Calculations on Ir substituting for Al in wurtzite AlN (P63mc) (1 in 24) with r2SCAN-L (remark: doubtful: differences from other cells or methods may come from unequal k-meshes, smearings or other settings) yield a maximum atom-resolved spin moment of 1.144 μ_B.
Calculations on a neutral vacant Ca site (VCa) (20-fold site) in Ca$_{3}$Cu$_{7}$Ga$_{2}$ (C2/m) (36-site supercell) with DFT-PBEsol yield a density of electronic states g(E) within roughly 0.4 eV on either side of the Fermi level of 0.455 states/eV per atom.
With HSE12s, we obtain for a (001)-oriented VAu$_{8}$ surface (I4/mmm) (4.0 Å thick film) (remark: not the ground state) a magnetic moment per atom of 0.3 Bohr magnetons per atom.
Calculations on Ni6SnTeSe (I4mm) with DFT-r2SCAN yield a density of electronic states g(E) within roughly 0.2 eV on either side of the Fermi level of 0.638 states/eV per atom.
Calculations on Zr substituting for La in La3Pd2CuAl3 (P31m) (1 in 9) with DFT-r2SCAN (remark: doubtful: it includes the strain energy of another functional's geometry) yield an energy of substitution of 0.6 eV.
With DFT-HSE06, we obtain for Ba$_{5}$SrO$_{6}$ (C2/m) a volume per atom of 20 Å³/atom.
Calculations on a (10-10)-oriented Sr$_{6}$ZnBi$_{2}$ surface (P-62m) (22.9 Å thick film) with HSE12 yield a computed E$_{gap}$ of 0.0 eV.
Calculations on MnCu2Ge (Cmcm) with SevenNet-0 (machine-learned potential) yield a bulk modulus of 104 GPa.
With DFT-PBEsol, we obtain for V$_{4}$Mo$_{5}$ (I4/mmm) a lowest optical phonon frequency at Γ (imaginary shown as negative) of 142.4 cm-1.
With DFT-r2SCAN, we obtain for Cs3BAs2 (C2/c) an average nearest-neighbor distance around B (CN = 2) of 1.872 Å.
Calculations on a (10-10) film of Mn2AlO6 (about 8 Å thick (on the ordered crystal's own axes), with Fe for the outermost Mn) with DFT-r2SCAN yield a density of electronic states g(E) within roughly 0.2 eV on either side of the Fermi level of 0.434 states/eV per atom, a spin polarization ratio near the Fermi energy of 99.97 % and a maximum atom-resolved spin moment of 2.657 μ_B.
Calculations on the (100) surface of In4GaP4As (I-4m2) (6.2 Å film) with vdW-DF2 (remark: doubtful: it includes the strain energy of another functional's geometry) yield a surface energy per unit area of 0.6 J/m^2.
Calculations on a Pb-for-Te substitution (PbTe) (site 3 of 3) in monoclinic As$_{2}$Te$_{3}$ (substituted fraction x = 1/18) with r2SCAN+rVV10 yield a lattice parameter a of 14.59 Å, a b lattice parameter of 4.045 Å, a lattice parameter c of 10.07 Å, an average nearest-neighbor distance at the 3-coordinate dopant site of 3.024 Å and a ΔV$_{atom}$/V$_{atom}$ of 1.171 %.
Calculations on V substituting for Mn in Mn2Al5 (R-3m) (1 in 8) with mTASK (remark: doubtful) yield a M$_{tot}$ per cell of 20.37 μ_B.
Calculations on a neutral vacant Se site (VSe) (site 2 of 3) in ordered ZnS$_{0.25}$Se$_{0.75}$ (P3m1) (32-site supercell) with DFT-PBEsol yield a computed maximum gap around the Fermi energy of 1.259 eV and a computed energy of the lowest unoccupied state relative to the highest occupied state of 1.259 eV.
With DFT-HSE06, we obtain for Pb3Sn2Se2Te3 (R3m) (remark: doubtful: it includes the strain energy of another functional's geometry) a formation energy of -0.4 eV per atom.